DFT results

With MACE-MPA-0 (machine-learned potential), we obtain for a neutral H interstitial in Ba2ScTiO6 in Fm-3m (30-atom cell, from the pure elements) a defect formation enthalpy ΔHf of -2.08 eV.

Calculations on a neutral In vacancy (site 2 of 4) in CaY2In9 in P4/mmm (24-atom cell, from the pure elements) with r2SCAN+rVV10 (remark: doubtful) yield a defect formation enthalpy ΔHf of 1.20 eV.

Calculations on neutral antisite Y on the In sublattice in Y4InSnC2 in P-6m2, #187 (32-atom supercell, referenced to the pure elements) with PBEsol (remark: doubtful) yield a defect formation enthalpy ΔHf of 0.50 eV.

With r2SCAN+SOC, we obtain for a neutral missing Pd atom in PdAgS4 in P2/c, #13 (24-atom supercell, referenced to the pure elements) (remark: doubtful: it includes the strain energy of another functional's geometry) a defect formation enthalpy ΔHf of 2.08 eV.

With r2SCAN, we obtain for a neutral missing Si atom in CaFe2SiP in I4mm, #107 (25-atom supercell, referenced to the pure elements) (remark: doubtful: the cells may be in different spin or electronic states, so their differences needn't come from the stated change) a defect formation enthalpy ΔHf of 1.43 eV.

With MACE-MPA-0 (machine-learned potential), we obtain for a neutral missing O atom (site 1 of 2) in ordered Mg0.5Zn0.5O in C222, #21 (24-atom supercell, referenced to the pure elements) a defect formation enthalpy ΔHf of 5.31 eV.

Calculations on a neutral missing In atom in Mg7In in C2/m, #12 (32-atom cell, In-rich growth conditions) with mBEEF (remark: doubtful: it includes the strain energy of another functional's geometry) yield a defect formation enthalpy ΔHf of 1.56 eV.

Calculations on neutral Ne at an interstitial site in Cs2V5O13 in I4mm, #107 (40-atom supercell, referenced to the pure elements) with r2SCAN+D3(BJ)-ATM (remark: doubtful: it includes the strain energy of another functional's geometry) yield a defect formation enthalpy ΔHf of -0.07 eV.

Calculations on a neutral missing Sn atom in ordered V3Sn0.5Ge0.5 in Pm-3, #200 (32-atom supercell, referenced to the pure elements) with BEEF-vdW yield a defect formation enthalpy ΔHf of 3.47 eV.

Calculations on neutral antisite Hf on the Zr sublattice (site 1 of 2) in Hf2Zr2Se5Te3 in P3m1, #156 (36-atom supercell, referenced to the pure elements) with optB88-vdW (remark: doubtful: it includes the strain energy of another functional's geometry) yield a defect formation enthalpy ΔHf of 0.18 eV.

Calculations on neutral H at an interstitial site in ordered Mg0.5Hg0.5Se in P2_1/m, #11 (32-atom supercell, referenced to the pure elements) with PET-OMAD-S (machine-learned potential) yield a defect formation enthalpy ΔHf of 0.72 eV.

Calculations on a neutral Ga-on-P antisite (site 2 of 2) in Ga4NP2As in Pm (32-atom cell, from the pure elements) with PET-OMAD-S (machine-learned potential) yield a defect formation enthalpy ΔHf of 2.20 eV.

With r2SCAN, we obtain for a neutral Ni vacancy (site 2 of 3) in Fe4PdNi5 in Pmmm (40-atom cell, from the pure elements) a defect formation enthalpy ΔHf of 2.00 eV.

Calculations on a neutral Ir-on-Ti antisite in Ti2Ir9Ni in P4/mmm (48-atom cell, from the pure elements) with MACE-MPA-0 (machine-learned potential) yield a defect formation enthalpy ΔHf of 2.98 eV.

With r2SCAN+SOC, we obtain for a neutral B-on-As antisite in Ga2AlBAs4 in P-42m (64-atom cell, from the pure elements) (remark: doubtful: it includes the strain energy of another functional's geometry) a defect formation enthalpy ΔHf of 2.78 eV.

With r2SCAN+D3(BJ), we obtain for neutral antisite Au on the Rh sublattice (site 1 of 2) in La5Rh2Au in Fmmm, #69 (32-atom supercell, referenced to the pure elements) a defect formation enthalpy ΔHf of 0.07 eV.

Calculations on a neutral missing Se atom (next to 1 Hg and 3 Zn) in CdHgZn2Se4 in P1, #1 (32-atom supercell, referenced to the pure elements) with rMS-RPBEl (remark: doubtful: it includes the strain energy of another functional's geometry) yield a defect formation enthalpy ΔHf of 1.56 eV.

With PET-OMat-S (machine-learned potential), we obtain for a neutral W vacancy (next to 4 Mo and 4 W) in NbW3Mo2 in P4/mmm (24-atom cell, from the pure elements) a defect formation enthalpy ΔHf of 3.87 eV.

With PBEsol+D3, we obtain for a neutral missing Cl atom in Cs2LuAgCl6 in Fm-3m, #225 (40-atom supercell, referenced to the pure elements) (remark: doubtful: it includes the strain energy of another functional's geometry) a defect formation enthalpy ΔHf of 4.22 eV.

With AM05, we obtain for a neutral missing Pd atom in Mg10LaPd2 in P-1, #2 (26-atom supercell, referenced to the pure elements) (remark: doubtful: it includes the strain energy of another functional's geometry) a defect formation enthalpy ΔHf of 2.44 eV.

Calculations on the neutral O self-interstitial in W4MoO12 in I4/mmm, #139 (34-atom supercell, referenced to the pure elements) with r2SCAN yield a defect formation enthalpy ΔHf of -1.08 eV.

With PBEsol, we obtain for neutral H at an interstitial site in α-uranium trioxide in P-3m1, #164 (36-atom cell, O-rich growth conditions) a defect formation enthalpy ΔHf of -0.45 eV.

With PBEsol, we obtain for neutral B at an interstitial site in SrAu3In3 in Pmmn, #59 (28-atom supercell, referenced to the pure elements) (remark: doubtful) a defect formation enthalpy ΔHf of 2.00 eV.

Calculations on a neutral Pd vacancy in SrPd3CuB in P6/mmm (36-atom cell, from the pure elements) with r2SCAN yield a defect formation enthalpy ΔHf of 2.26 eV.

Calculations on neutral antisite In on the Al sublattice (site 4 of 4) in In2Al2N3Sb in Pm, #6 (32-atom supercell, referenced to the pure elements) with r2SCAN+SOC (remark: doubtful: it includes the strain energy of another functional's geometry) yield a defect formation enthalpy ΔHf of 2.41 eV.

Calculations on a neutral Ir-on-Ti antisite (site 1 of 2) in Ti5TaIr2 in P-4m2 (32-atom cell, from the pure elements) with r2SCAN yield a defect formation enthalpy ΔHf of -1.20 eV.

With r2SCAN+SOC, we obtain for neutral antisite S on the Ge sublattice in Y8Ge3PS4 in R-3m, #166 (32-atom supercell, referenced to the pure elements) (remark: doubtful: it includes the strain energy of another functional's geometry) a defect formation enthalpy ΔHf of -2.65 eV.

Calculations on a neutral missing Ti atom in Ti2Rh6B in Fm-3m, #225 (36-atom supercell, referenced to the pure elements) with r2SCAN (remark: doubtful) yield a defect formation enthalpy ΔHf of 4.62 eV.

Calculations on a neutral missing Nb atom in NbNi5 in F-43m, #216 (24-atom cell, Nb-rich growth conditions) with r2SCAN+rVV10 yield a defect formation enthalpy ΔHf of 5.30 eV.

With r2SCAN, we obtain for neutral antisite Al on the Cu sublattice in Rh2PtCuAl8 in C222, #21 (48-atom supercell, referenced to the pure elements) (remark: doubtful) a defect formation enthalpy ΔHf of 0.64 eV.

Calculations on neutral antisite Cs on the Rb sublattice in CsRbTl2I4 in P2/m, #10 (32-atom supercell, referenced to the pure elements) with PBEsol yield a defect formation enthalpy ΔHf of -0.11 eV.

Calculations on neutral antisite Co on the Pd sublattice (next to 4 Fe, 6 Ni and 2 Pd) in Fe3CoPd2Ni6 in Pm, #6 (24-atom supercell, referenced to the pure elements) with r2SCAN+rVV10 (remark: doubtful: it includes the strain energy of another functional's geometry) yield a defect formation enthalpy ΔHf of 0.15 eV.